G0W0@ωB97X-D3(BJ)//ωB97X-D3(BJ) predicts that gaseous SiOI2 (name: diiodooxosilicon) (remark: not checked against measurements) has an EB of occupied level 10 (numbered from the HOMO, degenerate levels grouped) of 22.1 eV, an EB of occupied level 11 (numbered from the HOMO, degenerate levels grouped) of 22.8 eV and an EB of occupied level 12 (numbered from the HOMO, degenerate levels grouped) of 28.7 eV. G0W0@ωB97X-D3(BJ)//ωB97X-D3(BJ) gives gaseous SeH(NMe2) (name: (dimethylamido)hydridoselenium) (remark: not checked against measurements) an EB of occupied level 10 (numbered from the HOMO, degenerate levels grouped) of 22.7 eV, an EB of occupied level 11 (numbered from the HOMO, degenerate levels grouped) of 23.2 eV and an EB of occupied level 12 (numbered from the HOMO, degenerate levels grouped) of 28.4 eV. G0W0@ωB97X-D3(BJ)//ωB97X-D3(BJ) predicts that gaseous BCl2(SMe) (name: dichloro(methanethiolato)borane) (remark: not checked against measurements) has an EB of occupied level 10 (numbered from the HOMO, degenerate levels grouped) of 21.5 eV, an EB of occupied level 11 (numbered from the HOMO, degenerate levels grouped) of 24.8 eV, an EB of occupied level 12 (numbered from the HOMO, degenerate levels grouped) of 25.4 eV and an EB of occupied level 13 (numbered from the HOMO, degenerate levels grouped) of 26.5 eV.